We ran HSE06-D3(BJ)//r2SCAN+rVV10 on the etch step (*Ge)(*GeH)(*Si)Si(OH) + HCl(g) → (*GeH)(*Si)SiCl(OH) + *GeH (HCl breaking the Si-Ge back bond) on slab of Si₀.₅Ge₀.₅(100) with OH and H bonded to the Si and Ge atoms of each dimer, respectively, on alternating sides of the row (Si site, nearest neighbors before the step: O 1.66 Å, Si 2.36 Å, Ge 2.39 Å, Ge 2.47 Å, bond broken: 2.39 Å, cell area: 1.22 nm²) (remark: not checked against measurements; one random arrangement of the alloy) and found that its E_ads of the reactant (negative if bound) is -0.51 eV and its reaction energy from separated reactants to product is -0.32 eV. When H₃PO₄ attack on a Sn(OH)₃-OSn(OH)₃ cluster representing SnO₂ with Sn–O bond rupture in aqueous medium (3 additional explicit waters, etchant concentration 1 mol/L, via initial coordination of the entering group to the metal) is calculated with PBE0-D3(BJ)/SMD//B3LYP-D4 (remark: this method missed its lab check; the metal has fewer neighbors than in many solids, so may react far more easily than its film; the metal may hold too few waters; ωB97M-V's barriers on metals are below measured ones; forms with a further bridge, which can be much lower, were left out), the Gibbs energy of activation at 25 °C taken as the largest increase from the reactants or any preceding minimum is 41.3 kJ mol⁻¹ and the per-bond log10 TST rate (rate in s⁻¹) for 1 M etchant at T = 25 °C is 5.6. When La diffusing by the vacancy mechanism in cubic RuTi in No. 221 (substitutional on the Ti site, paired with V_Ti) is calculated with PBEsol on r2SCAN geometries (remark: not checked against measurements; an upper bound; activation energies built on it missed their lab check), the Em (3D) is 2.83 eV and the highest saddle-point energy for solute jumps, relative to the most stable solute–vacancy pair is 0.78 eV. When an F atom (bonded to C; one of 6 alike) of intact adsorbed hexafluoroacetylacetone (enol) on bare Pd(111) (coverage 0.95 per nm²) is calculated with PBEsol ΔSCF on r2SCAN+rVV10 geometries (remark: not checked against measurements), the core-level F 1s binding-energy shift (relative to F bonded to C in gaseous Hhfac, a mean over 6 such atoms, after adding the adsorbate-free surface's work function) is -2.10 eV. We ran DFT-HSE06 on the Zn-vacancy pair (Zn_{Ga}–Vac_{O}) in monoclinic indium gallium zinc oxide in No. 10 (Ga and Zn ordered in rows, charge 0, spin 1/2, on the O site with 2 Ga and 2 Zn at a mean 1.99 Å, about Cs symmetry, nucleus: In with 6 O at 2.15 to 2.23 Å, 3.56 Å from the atom with the most spin, mean of 2 alike) (remark: this charge is never the stable one) and found that its e²Qq/h of ¹¹⁵In is 185 MHz, its electric field gradient asymmetry parameter is 0.53, its atomic spin population (Voronoi partitioning) is 0.003 electrons, its local s-channel spin population (PAW-sphere projection) is 0.003 electrons and its spin-up minus spin-down p occupation in the atom's PAW sphere is 0.001 electrons. When the reaction Ta(NH)I3* + H* → Ta(NH)I2* + HI* on N-terminated ε-TaN(10-11) is calculated with harmonic transition-state theory on r2SCAN+rVV10//rev-vdW-DF2 (remark: the same calculation in rev-vdW-DF2 missed its lab check on barriers; a pose with a barely broken bond is lower; the barrier may be far too high, as the path may not begin at the reactant's lowest pose), the log10 of the forward rate constant in s⁻¹ at 200 °C, per site at unit coverages is -13.6, the log10 of the forward rate constant in s⁻¹ at 300 °C, per site at unit coverages is -8.9 and the log10 of the forward rate constant in s⁻¹ at 400 °C, per site at unit coverages is -5.6. We ran rev-vdW-DF2 on the reaction Hf(CH3)2(Cp)* → Hf(CH3)(Cp)* + CH3* on Hf/N-terminated HfN(100) (remark: this method missed its lab check; the saddle has no imaginary mode on a rigid slab) and found that its activation energy from the adsorbed reactant is 0.74 eV. When the N-N pair (N_{O}–N_{O}) in cubic yttrium(III) oxide (charge +1, spin 1/2, about C2 symmetry, nucleus: O with 4 Y at 2.24 to 2.33 Å, 2.97 Å from the atom with the most spin, mean of 2 alike) is calculated with DD-PBE0 on HSE06 geometries, the isotropic hyperfine interaction with the oxygen-17 nucleus is 0.59 MHz, the ¹⁷O dipolar hyperfine coupling T (A∥ = a_iso + 2T) is -0.12 MHz, the e²qQ/h for ¹⁷O is -1.12 MHz and the atomic spin population (Voronoi partitioning) is -0.001 electrons.